C₂N₂S₂Se (Pnma) was studied in evGW0@PBEsol, where its calculated Eg equals 4.3 eV.